Simulation summary

Within HSE06 ΔSCF on r2SCAN+rVV10 geometries, a C atom (bonded to 2 H and 2 C; one of 2 alike) of gaseous tetrahydrofuran (THF) (isolated-molecule calculation) is found to have a C 1s ionization potential (IP, relative to vacuum, aligned to one experimental line) of 290.84 eV and a C 1s binding energy shift relative to C bonded to 4 H in gas-phase CH4 of 0.00 eV.

Within r2SCAN ΔSCF on r2SCAN+rVV10 geometries, an N atom (in C4H13N2Si; bonded to 2 C and Si) of the adsorbed product of the step O-H* + SiH(NMe2)3 → O-SiH(NMe2)2* + HNMe2 on amorphous SiO2 with 4.1 OH per nm² (coverage 0.69 per nm²) (remark: its lab check passed, but had no case like this; one small patch, and a learned potential made the glass; the surface is metastable, as it has a lower form; the product may have lower forms) is found to have a N 1s binding energy (referenced to the vacuum level of the adsorbate-free surface, calibrated to one measured line) of 404.12 eV.

one indium atom on an unsupported, defect-free monolayer of GaS was studied in r2SCAN+rVV10 (remark: not checked against measurements), where its through-sheet diffusion barrier from where the atom lands equals 2.92 eV.

Within r2SCAN+rVV10, atomic Cl adsorbed on fluorinated anatase TiO2(001), with 4.7 terminal F per nm² (adsorbate surface density 0.78 × 10¹⁸ m⁻²) (remark: distant slab atoms move, so it may depend on the cell's size; the real surface's reconstruction is left out) is found to have a min. d(Cl–Ti), adsorbate Cl to surface Ti of 2.36 Å.

the protolytic elimination of HCl from RhCl3 + N2H4 to form Rh(NH2NH)Cl2 in the gas phase was studied in r2SCAN-D4//ωB97X-D3(BJ) (remark: the same calculation in ωB97M-V missed its lab check on transition metals' reaction enthalpies; a ground state's spin is unsure), where its ΔH of reaction at 298 K equals -101.1 kJ mol⁻¹.

An O atom (neighbours Zn at 1.96 Å (which has 4 O), Zn at 2.03 Å (4 O), In at 2.19 Å (6 O), In at 2.23 Å (6 O); 2.58 Å from the defect) at an O vacancy (charge +2; the missing O was bonded to 1 Ga and 2 Zn; nearest metals Zn at 2.2 Å, Ga at 2.5 Å, Zn at 2.8 Å, Ga at 3.1 Å and Ga at 3.5 Å) in a-InGaZnO4 (1 eV line broadening, absolute energy scale set by the measured peak of ZnO) was studied in LAK with a full core hole on r2SCAN geometries (remark: not checked against measurements; a learned potential made the glass), where its O K-edge XAS peak cross-section (1st of 3 peaks) equals 1.28 Mb, its X-ray absorption cross-section σ at the 2nd of 3 O K-edge peaks equals 0.61 Mb and its maximum cross-section of the 3rd of 3 peaks in the O K-edge absorption spectrum equals 0.58 Mb.

An O atom (bonded to 2 In and 2 Ga at 1.88 to 2.63 Å) in amorphous In-Ga-Zn oxide (In:Ga:Zn = 4:1:1) (defect-free, quenched sample 2) was studied in HSE06 on r2SCAN geometries (remark: such values missed their lab check; a learned potential made the glass), where its ¹⁷O quadrupole coupling constant (C_Q) equals 4.18 MHz.

one Mn atom on free-standing graphene with a six-atom hole (one ring) whose 6 rim atoms each carry one H was studied in r2SCAN+rVV10 (remark: this method missed its lab check), where its E_sheet + E_free atom − E_sheet+atom at the most stable site equals 0.77 eV, its energy at the top of the pass-through barrier, relative to the atom far from the sheet equals 0.79 eV, its adsorption energy at the most stable site relative to bulk Mn, negative if more stable than the bulk equals 2.68 eV, its ΔETS for passing through the sheet (ref. bulk Mn) equals 4.25 eV, its energy of the lowest-energy site referenced to the adatom on the pristine sheet equals -0.36 eV and its ΔETS for passing through the sheet (ref. adatom on pristine sheet) equals 1.20 eV.